{"formula": "amorphous Ga-Zn-O with Ga:Zn = 1:5", "case": "O atom (bonded to 1 Ga and 3 Zn at 1.86 to 2.16 Å), undefected host, quenched structure no. 3", "xc": "r²SCAN", "remark": "such values missed their lab check; a learned potential made the glass", "¹⁷O quadrupolar coupling constant C_Q [MHz]": -3.42, "EFG asymmetry parameter η": 0.88}
{"formula": "amorphous Ga-Zn-O with Ga:Zn = 1:2", "case": "O atom (bonded to 1 Ga and 3 Zn; 3.21 Å from the defect) at an O vacancy holding one H (charge +1; as H on metal; the missing O was bonded to 1 Ga and 2 Zn; nearest metals Ga at 1.7 Å, Zn at 1.9 Å, Zn at 3.3 Å, Zn at 3.3 Å and Ga at 3.3 Å)", "xc": "r²SCAN", "remark": "such values missed their lab check; a learned potential made the glass; the sign means little, as η is near 1", "¹⁷O quadrupolar coupling constant C_Q [MHz]": 2.75, "EFG asymmetry parameter η": 0.95}
{"formula": "amorphous Ga-Zn-O with Ga:Zn = 1:1", "case": "O atom (bonded to 3 Ga; 3.05 Å from the defect) at an O vacancy (charge 0; the missing O was bonded to 2 Ga and 1 Zn; nearest metals Ga at 1.6 Å, Zn at 1.7 Å, Ga at 2.8 Å, Zn at 3.0 Å and Ga at 3.2 Å)", "xc": "HSE06 on r2SCAN geometries", "remark": "such values missed their lab check; a learned potential made the glass", "¹⁷O quadrupolar coupling constant C_Q [MHz]": 5.27}
{"formula": "amorphous phase of In-Ga-Zn-O with 3:2:1 cation stoichiometry", "case": "O atom (of a hydroxyl; neighbours In at 2.14 Å (which has 5 O), In at 2.20 Å (6 O); H at 1.001 Å; 1.0 Å from the defect) at interstitial H (charge -1; as a hydroxyl; nearest metals Ga at 2.3 Å, In at 2.3 Å, In at 2.6 Å, In at 2.9 Å and Ga at 2.9 Å)", "xc": "LAK on r2SCAN geometries", "remark": "such values missed their lab check; a learned potential made the glass; it may ionize in a larger cell; metals trap two of the electrons, and in HSE06 such forms are almost never as stable as charge +1", "¹⁷O quadrupolar coupling constant C_Q [MHz]": 5.06, "EFG asymmetry parameter η": 0.42}
{"formula": "amorphous Ga-Zn-O with Ga:Zn = 2:1", "case": "O atom (bonded to 1 Ga and 2 Zn; 3.10 Å from the defect) at an O vacancy (charge +2; the missing O was bonded to 3 Ga; nearest metals Ga at 2.0 Å, Ga at 2.5 Å, Ga at 3.1 Å, Ga at 3.5 Å and Ga at 3.5 Å)", "xc": "HSE06 on r2SCAN geometries", "remark": "such values missed their lab check; a learned potential made the glass", "¹⁷O quadrupolar coupling constant C_Q [MHz]": -4.48}
{"formula": "amorphous In-Ga-Zn oxide (In:Ga:Zn = 2:1:3)", "case": "O atom (bonded to 1 In and 2 Ga; 3.28 Å from the defect) at interstitial H (charge +1; as a hydroxyl; nearest metals Zn at 2.4 Å, Zn at 2.5 Å, Zn at 2.6 Å, Ga at 2.9 Å and Zn at 3.2 Å)", "xc": "LAK on r2SCAN geometries", "remark": "such values missed their lab check; a learned potential made the glass; includes a lasting rearrangement of the glass", "¹⁷O quadrupolar coupling constant C_Q [MHz]": 4.11}
{"formula": "amorphous In-Ga-O with In:Ga = 1:5", "case": "O atom (bonded to 1 In and 2 Ga; 3.24 Å from the defect) at interstitial H (charge -1; as a hydroxyl; nearest metals Ga at 2.4 Å, Ga at 2.5 Å, In at 2.6 Å, Ga at 3.0 Å and Ga at 3.1 Å)", "xc": "LAK on r2SCAN geometries", "remark": "such values missed their lab check; a learned potential made the glass; metals trap two of the electrons, and in HSE06 such forms are almost never as stable as charge +1", "¹⁷O quadrupolar coupling constant C_Q [MHz]": 4.87}
{"formula": "amorphous phase of In-Ga-Zn-O with 2:3:1 cation stoichiometry", "case": "O atom (bonded to 2 Ga and 1 Zn at 1.87 to 2.00 Å), undefected host, quenched structure no. 8", "xc": "r²SCAN", "remark": "such values missed their lab check; a learned potential made the glass", "¹⁷O quadrupolar coupling constant C_Q [MHz]": 5.96, "EFG asymmetry parameter η": 0.58}
{"formula": "amorphous phase of In-Ga-Zn-O with 3:1:1 cation stoichiometry", "case": "O atom (bonded to 2 Ga and 1 Zn; 2.70 Å from the defect) at interstitial H (charge -1; as a hydroxyl; nearest metals Ga at 2.4 Å, Ga at 2.4 Å, In at 3.0 Å, In at 3.0 Å and Zn at 3.3 Å)", "xc": "HSE06 on r2SCAN geometries", "remark": "such values missed their lab check; a learned potential made the glass; metals trap two of the electrons, and in HSE06 such forms are almost never as stable as charge +1; includes a lasting rearrangement of the glass", "¹⁷O quadrupolar coupling constant C_Q [MHz]": 5.96}
{"formula": "amorphous In-Zn oxide (In:Zn = 2:1)", "case": "O atom (bonded to 3 In and 1 Zn at 2.00 to 2.30 Å), defect-free, quenched sample 8", "xc": "HSE06 on r2SCAN geometries", "remark": "such values missed their lab check; a learned potential made the glass", "¹⁷O quadrupolar coupling constant C_Q [MHz]": 1.78}
{"formula": "amorphous InGaZnO4 (cooled at 270 K/ps)", "case": "O atom (bonded to 2 In and 1 Ga; 1.76 Å from the defect) at interstitial H (charge +1; as a hydroxyl; nearest metals Zn at 2.3 Å, Zn at 2.5 Å, Ga at 2.7 Å, Ga at 3.0 Å and In at 3.0 Å)", "xc": "HSE06 on r2SCAN geometries", "remark": "such values missed their lab check; a learned potential made the glass", "¹⁷O quadrupolar coupling constant C_Q [MHz]": 4.28}
{"formula": "amorphous In-Ga oxide (In:Ga = 1:2)", "case": "O atom (bonded to 3 Ga at 1.81 to 2.04 Å), defect-free, quenched sample 5", "xc": "r²SCAN", "remark": "such values missed their lab check; a learned potential made the glass", "¹⁷O quadrupolar coupling constant C_Q [MHz]": 5.61, "EFG asymmetry parameter η": 0.63}
{"formula": "amorphous phase of In-Ga-Zn-O with 1:4:1 cation stoichiometry", "case": "O atom (bonded to 3 Ga and 1 Zn; 2.95 Å from the defect) at an O vacancy (charge 0; the missing O was bonded to 1 In, 2 Ga and 1 Zn; nearest metals Ga at 1.5 Å, Zn at 1.8 Å, In at 2.3 Å, Ga at 2.8 Å and Zn at 3.1 Å)", "xc": "r²SCAN", "remark": "such values missed their lab check; a learned potential made the glass", "¹⁷O quadrupolar coupling constant C_Q [MHz]": -3.51, "EFG asymmetry parameter η": 0.22}
{"formula": "amorphous In-Ga oxide (In:Ga = 3:1)", "case": "O atom (bonded to 2 In and 2 Ga; 3.68 Å from the defect) at an O vacancy (charge 0; the missing O was bonded to 4 In; nearest metals In at 1.7 Å, In at 2.2 Å, In at 2.4 Å, In at 2.8 Å and In at 3.3 Å)", "xc": "r²SCAN", "remark": "such values missed their lab check; a learned potential made the glass; it may ionize in a larger cell", "¹⁷O quadrupolar coupling constant C_Q [MHz]": -2.44, "EFG asymmetry parameter η": 0.16}
{"formula": "amorphous In-Ga-O with In:Ga = 2:1", "case": "O atom (bonded to 4 In; 2.56 Å from the defect) at interstitial H (charge +1; as a hydroxyl; nearest metals In at 2.5 Å, In at 2.7 Å, In at 2.7 Å, In at 2.8 Å and In at 2.9 Å)", "xc": "HSE06 on r2SCAN geometries", "remark": "such values missed their lab check; a learned potential made the glass", "¹⁷O quadrupolar coupling constant C_Q [MHz]": -2.23}
{"formula": "amorphous In-Zn oxide (In:Zn = 5:1)", "case": "O atom (bonded to 4 In; 3.55 Å from the defect) (the higher in coupling of 2 such) at interstitial H (charge -1; as H on metal; nearest metals In at 1.8 Å, Zn at 1.9 Å, In at 2.8 Å, Zn at 2.9 Å and In at 2.9 Å)", "xc": "r²SCAN", "remark": "such values missed their lab check; a learned potential made the glass; usually not the lowest form at this charge", "¹⁷O quadrupolar coupling constant C_Q [MHz]": 3.15, "EFG asymmetry parameter η": 0.61}